Calculated properties

r²SCAN+rVV10 gives Fm-3m SrF2(111) on Fm-3m Rb2Te(111) a work of separation per unit area of 0.19 J/m^2, a minimum interfacial distance of 2.79 Å and an interface dipole Δ of 0.48 eV.

r²SCAN+rVV10 gives Al3Sc(111) on BeAl2O4(101) (olivine structure) an interface spacing of 1.47 Å.

r²SCAN+rVV10 with HSE06 band edges predicts that the Ba3W2O9(11-20) (R-3c)/Te(10-10) (P3121) heterojunction has a valence band offset (Ba3W2O9 relative to Te) of -1.61 eV and a conduction band offset (Ba3W2O9 relative to Te) of 2.90 eV.

r²SCAN+rVV10 predicts that LaPd3(100) (Pm-3m) deposited on Mo2B(211) (I4/mcm) has a work of separation per unit area of 4.07 J/m^2, a minimum interfacial distance of 2.20 Å and an interfacial contact potential of 0.04 eV.

r²SCAN with HSE06 band edges predicts that Lu on CdZnTe2(001) (remark: this method failed a lab check: a barrier's change between two contacts on one III–V crystal; this method failed a lab check: a barrier's change between two nitrides or other such compounds on Si or Ge) has a ΦBn of 0.28 eV and a ΦBp of 1.20 eV.

r²SCAN+rVV10 with HSE06 band edges predicts that the CaMg2As2(0001) (P-3m1)/TlCl(110) (Pm-3m) heterojunction has a valence band offset (CaMg2As2 relative to TlCl) of 2.14 eV and a conduction band offset (CaMg2As2 relative to TlCl) of 1.72 eV.

r²SCAN+rVV10 predicts that the Al3Sc(111)/LiF(001) (rock salt structure) interface has an interface spacing of 2.41 Å.

r²SCAN gives Pd5B2 on InGaP2(001) an interface energy per unit area of 0.49 J/m^2.

r²SCAN+rVV10 predicts that SrTe(100) (Fm-3m) deposited on AlSb(110) (F-43m) has a work of separation per unit area of 0.30 J/m^2, a minimum interfacial distance of 2.77 Å and an interface dipole Δ of -1.04 eV.

r²SCAN+rVV10 predicts that Fm-3m Co2FeGa(111) on P-3m1 La2O2Se(0001) (remark: this method failed a lab check: work of separation) has a work of separation per unit area of 1.60 J/m^2.

r²SCAN+rVV10 predicts that SrCN2(01-12) (R-3m) deposited on MgBr2(0001) (P-3m1) has a work of separation per unit area of 0.21 J/m^2, a minimum interfacial distance of 3.24 Å and an interface dipole Δ of 0.07 eV.

r²SCAN predicts that 4H-SiC with an a-Al0.6Pr0.4O1.5 overlayer (remark: a learned potential made the glass) has a gate insulator density ρ_ins of 4.566 g cm⁻³ and a relative permittivity of the insulating film at optical frequencies of 3.274.